Computed values

* CsNiVBr6 [C2]: r2SCAN+U+rVV10 shifted to the HSE06 gap refractive index at 589 nm (at 16° from c) 1.87, refractive index at 589 nm (at 16° from a) 1.94, refractive index at 589 nm (along b) 1.94
* RbErBeF6 [P21/m]: r2SCAN shifted to the HSE06 gap refractive index at 589 nm (at 53° from a) 1.46, refractive index at 589 nm (at 29° from c) 1.46, refractive index at 589 nm (along b) 1.47
* C18H13NO [C2/c]: r2SCAN+rVV10 shifted to the HSE06 gap refractive index at 589 nm (at 54° from c) 1.69, refractive index at 589 nm (along b) 2.02, refractive index at 589 nm (at 17° from a) 2.11
* Ce2O(CN2)2 [C2/c]: r2SCAN shifted to the HSE06 gap refractive index at 589 nm (at 30° from a) 1.87, refractive index at 589 nm (along b) 2.01, refractive index at 589 nm (at 45° from c) 2.17
* SrCuF6 [P-1]: r2SCAN shifted to the HSE06 gap refractive index at 589 nm (at 44° from a) 2.03, refractive index at 589 nm (at 44° from c) 2.07, refractive index at 589 nm (at 38° from b) 2.19
* LiTl3U3S8 [R-3m]: r2SCAN+rVV10 shifted to the HSE06 gap refractive index at 589 nm (across c) 3.32, refractive index at 589 nm (along c) 2.50
* Li5IrO4 [C2/m]: r2SCAN shifted to the HSE06 gap refractive index at 589 nm (at 6° from c) 1.79, refractive index at 589 nm (along b) 1.90, refractive index at 589 nm (nearly perpendicular to the bc plane) 2.00
* K3La3HfS8 [R-3m]: r2SCAN+rVV10 shifted to the HSE06 gap refractive index at 589 nm (across c) 2.37, refractive index at 589 nm (along c) 2.16